Calculated properties

Compound, Space group, Functional, E_f [eV atom⁻¹]
Sc₆TlPbC₂, No. 225, r²SCAN, -0.79
Tc₂OsZn, No. 225, r²SCAN, 0.27
MgGeSb₂, No. 115, r2SCAN+rVV10, -0.05
BaTi3S6, R-3, DFT-LDA, -1.66
LaPdBi₂, No. 129, r2SCAN+rVV10, -0.82
Ta₂Ni₂H₃, No. 115, r²SCAN, -0.13
NaSn₂Sb₂, No. 166, r2SCAN+rVV10, -0.20
Cs₂Cd₂IBr₅, No. 97, r2SCAN+rVV10, -1.41
P₂O₃S₂, No. 199, r2SCAN+rVV10, -1.32
LiPt2Cd, Fm-3m, r²SCAN, -0.41
AcRuSi, P4/nmm, r²SCAN, -0.77
Li₄WO₅, No. 2, HSE, -2.25
Nb₄PdSn₂Si, No. 140, r²SCAN, -0.44
Ag3Hg2Ga3Se8, P2, r2SCAN+rVV10, -0.44
YTeBr, P21/m, r2SCAN+D4, -1.85
NaSnF, No. 123, r2SCAN+rVV10, -1.64